Simulation summary

We ran vdW-DF2 on Ag$_{3}$Al$_{4}$ (No. 146) and found that its density of states within about 0.4 eV of the Fermi level is 0.328 states/eV per atom. When Cd$_{4}$HfSn$_{3}$O$_{12}$ (No. 2) is calculated with DFT (PBEsol), the volume is 12.2 Å³ per atom. When ordered Mo$_{0.375}$W$_{0.625}$N (No. 12) is calculated with PET-OMat-S (machine-learned potential), the volume is 10.2 Å³ per atom. We ran r2SCAN meta-GGA on Si substituting for As in FrRb2Ag3As2 (R-3m) (1 in 8) and found that its calculated widest gap near the Fermi level is 1.042 eV and its calculated gap between filled and empty levels is 0.000 eV.